DFT results

crystal & space group & theory & enthalpy of formation [eV atom⁻¹] \\
\hline
NiCr$_{11}$S$_{16}$ & P$\bar{1}$ & r2SCAN meta-GGA & -0.99 \\
Rb$_{2}$KHoF$_{6}$ & P2$_{1}$/c & r2SCAN meta-GGA & -3.60 \\